Within r²SCAN+rVV10, a gain peak (mostly the symmetric Ge-H stretch of GeH3 bonded to Si) in the infrared difference spectrum (after less before, reacting groups only, field normal to the surface, 20 cm-1 line width) of the step GeH4(g) → GeH3* + H* (at an adatom and the nearest rest atom (bare Si and bare Si)) on clean Si(111)-2×2 with adatoms (1.5 nm² supercell) (remark: not checked against measurements; this method's intensities are noisy on Si and Ge, and weak ones by twofold or more; the product may have lower forms) is found to have an infrared intensity per cell of a single line as high as the gain peak of 72 km/mol.